Computed values

r²SCAN with semicore states run on amorphous In-Ga oxide (In:Ga = 1:1), In atom (bonded to 5 O at 2.03 to 2.21 Å), defect-free, quenched sample 1 (remark: such values missed their lab check, which had only other elements; a learned potential made the glass) finished: quadrupole coupling constant C_Q of ¹¹⁵In = 285 MHz
DFT (r2SCAN) run on reduced-density amorphous InGaZnO4 (ρ = 5.24 g cm⁻³), In atom (bonded to 5 O; 3.84 Å from the defect) at an O vacancy holding one H (charge -1; as H on metal; the missing O was bonded to 1 In, 1 Ga and 1 Zn; nearest metals Zn at 1.5 Å, Ga at 1.9 Å, In at 2.2 Å, Zn at 2.7 Å and In at 3.1 Å) (remark: such values missed their lab check, which had only other elements; a learned potential made the glass; metals trap two of the electrons, and in HSE06 such forms are almost never as stable as charge +1) finished: quadrupole coupling constant C_Q of ¹¹⁵In = 249 MHz, asymmetry parameter η of the electric field gradient tensor = 0.27
HSE06 on r²SCAN geometries run on amorphous In-Ga-Zn oxide (In:Ga:Zn = 3:1:1), In atom (bonded to 5 O; 3.93 Å from the defect) at an O vacancy (charge +2; the missing O was bonded to 2 In and 1 Ga; nearest metals Ga at 1.9 Å, In at 2.2 Å, In at 2.2 Å, In at 3.4 Å and In at 3.8 Å) (remark: such values missed their lab check, which had only other elements; a learned potential made the glass; includes a lasting rearrangement of the glass) finished: quadrupole coupling constant C_Q of ¹¹⁵In = -280 MHz
LAK on r²SCAN geometries run on non-crystalline In–Ga–Zn oxide with [In]:[Ga]:[Zn] = 2:2:1, In atom (bonded to 6 O; 3.30 Å from the defect) at interstitial H (charge -1; as H on metal; nearest metals Zn at 1.6 Å, In at 2.0 Å, In at 3.3 Å, Ga at 3.4 Å and In at 3.6 Å) (remark: such values missed their lab check, which had only other elements; a learned potential made the glass; usually not the lowest form at this charge; includes a lasting rearrangement of the glass; the sign means little, as η is near 1) finished: quadrupole coupling constant C_Q of ¹¹⁵In = 233 MHz
LAK on r²SCAN geometries run on non-crystalline In–Ga–Zn oxide with [In]:[Ga]:[Zn] = 10:1:1, In atom (bonded to 5 O; 3.83 Å from the defect) at an O vacancy holding one H (charge +1; as H on metal; the missing O was bonded to 2 In and 1 Ga; nearest metals Ga at 2.0 Å, In at 2.4 Å, In at 2.7 Å, In at 3.1 Å and In at 3.3 Å) (remark: such values missed their lab check, which had only other elements; a learned potential made the glass; the sign means little, as η is near 1) finished: quadrupole coupling constant C_Q of ¹¹⁵In = -88 MHz
DFT (r2SCAN) run on amorphous In-Ga-Zn oxide (In:Ga:Zn = 4:2:3), In atom (bonded to 6 O; 2.79 Å from the defect) at interstitial H (charge +1; as a hydroxyl; nearest metals Zn at 2.4 Å, Zn at 2.5 Å, Ga at 2.6 Å, In at 2.7 Å and In at 2.8 Å) (remark: such values missed their lab check, which had only other elements; a learned potential made the glass) finished: quadrupole coupling constant C_Q of ¹¹⁵In = -78 MHz, asymmetry parameter η of the electric field gradient tensor = 0.51
DFT (r2SCAN) run on amorphous In-Ga oxide (In:Ga = 3:1), In atom (bonded to 5 O and 1 H; to 6 O without the defect; 2.00 Å from the defect) at an O vacancy holding two H (charge +2; as one H on metal and a hydroxyl; the missing O was bonded to 3 In; nearest metals In at 1.8 Å, In at 2.2 Å, In at 2.3 Å, In at 3.7 Å and In at 3.7 Å) (remark: such values missed their lab check, which had only other elements; a learned potential made the glass) finished: quadrupole coupling constant C_Q of ¹¹⁵In = 137 MHz, asymmetry parameter η of the electric field gradient tensor = 0.55
DFT (r2SCAN) run on In2O3 in the amorphous state, In atom (bonded to 5 O; 3.95 Å from the defect) at an O vacancy holding one H (charge +1; as H on metal; the missing O was bonded to 3 In; nearest metals In at 2.1 Å, In at 2.3 Å, In at 3.1 Å, In at 3.7 Å and In at 3.9 Å) (remark: such values missed their lab check, which had only other elements; a learned potential made the glass; includes a lasting rearrangement of the glass) finished: quadrupole coupling constant C_Q of ¹¹⁵In = 144 MHz, asymmetry parameter η of the electric field gradient tensor = 0.87
DFT (r2SCAN) run on non-crystalline In–Ga–Zn oxide with [In]:[Ga]:[Zn] = 2:1:1, In atom (bonded to 5 O; to 6 O without the defect; 2.43 Å from the defect) at an O vacancy (charge +2; the missing O was bonded to 3 In and 1 Zn; nearest metals In at 2.1 Å, In at 2.4 Å, Zn at 2.5 Å, In at 2.8 Å and Zn at 3.1 Å) (remark: such values missed their lab check, which had only other elements; a learned potential made the glass; includes a lasting rearrangement of the glass; the sign means little, as η is near 1) finished: quadrupole coupling constant C_Q of ¹¹⁵In = 323 MHz, asymmetry parameter η of the electric field gradient tensor = 0.93